1. IrRh7 (Fm-3m, #225): r2SCAN heat of formation -0.01 eV per atom
2. TaNiSi (Pnma), partner: Ni(001), face: (1 0 0): PBEsol PBEsol work of adhesion W_ad of the interface with Ni(001) 5.08 J/m^2
3. NaNb6Te8 (P-3): r2SCAN rigidity modulus 42 GPa, modulus of elasticity in tension 104 GPa
4. 1L-GaS in contact with gold(111): r²SCAN+rVV10 with HSE06 band edges (remark: this method failed a lab check: a barrier's change between two contacts, against spectra) electron Schottky barrier 0.866 eV, hole Schottky barrier 2.41 eV
5. tantalum(100) (Im-3m) grown on ruthenium monosilicide (100) (P213), coincidence cell 2: r²SCAN+rVV10 minimum atom–atom distance between film and substrate 2.50 Å, interface dipole -0.803 eV
6. Sr3As4(010) (Fdd2) grown on silicon(111) (Fd-3m), coincidence cell 3: r²SCAN+rVV10 minimum atom–atom distance between film and substrate 2.37 Å
7. strontium titanate (100) (Pm-3m) with a ScNiSb(100) (F-43m) overlayer: r²SCAN+rVV10 with HSE06 band edges valence band lineup (ScNiSb measured from SrTiO3) 3.28 eV, conduction band lineup (ScNiSb measured from SrTiO3) 0.309 eV
8. calcium iodide (0001) (P-3m1) grown on KNdTe2(0001) (R-3m): r²SCAN+rVV10 separation work 0.180 J/m^2, minimum atom–atom distance between film and substrate 3.73 Å, interface dipole 0.521 eV
9. Ni3Ge(111) (Pm-3m) grown on silica(101) (I-42d): r²SCAN+rVV10 minimum atom–atom distance between film and substrate 1.92 Å
10. nickel antimonide (10-10) (P63/mmc) contact to carbon(110) (Fd-3m), coincidence cell 4: r²SCAN+rVV10 with HSE06 band edges (remark: this method failed a lab check: a barrier's change between two metals on one substrate) electron Schottky barrier 3.93 eV, hole Schottky barrier 1.38 eV
11. xenon(110) (Fm-3m) grown on Ba2ZnN2(110) (I4/mmm): r²SCAN+rVV10 separation work 0.153 J/m^2, minimum atom–atom distance between film and substrate 3.90 Å, interface dipole -0.146 eV
12. BeMg gate electrode on amorphous zirconia: r2SCAN (remark: a learned potential made the glass) metal work function after separation from the dielectric 3.65 eV, W_sep (unrelaxed) 2.28 J/m^2
13. TmAu(111) (Pm-3m) grown on antimony(0001) (R-3m): r²SCAN+rVV10 separation work 1.94 J/m^2, minimum atom–atom distance between film and substrate 2.95 Å, contact potential -1.53 eV
14. silicon(110) (Fd-3m) with a gallium arsenide (110) (F-43m) overlayer, coincidence cell 3: r²SCAN+rVV10 with HSE06 band edges valence band lineup (GaAs measured from Si) 0.0868 eV, conduction band lineup (GaAs measured from Si) 0.277 eV [measured: the interface of Si with GaAs: valence band offset 0.05 eV (Si's edge is the higher, Si overlayer on f substrate, photoemission), conduction band offset 0.19 eV (GaAs's edge is the higher, (110) face, amorphous Si on GaAs(110), photoemission)]
15. P-3m1 Mg3Sb2(0001) on F-43m GaAs(111)B, fit 2: r²SCAN+rVV10 with HSE06 band edges valence band lineup (Mg3Sb2 measured from GaAs) -0.368 eV, conduction band lineup (Mg3Sb2 measured from GaAs) -1.16 eV
16. barium gate electrode on amorphous silica: r2SCAN (remark: a learned potential made the glass) effective work function 2.81 eV, metal work function after separation from the dielectric 2.28 eV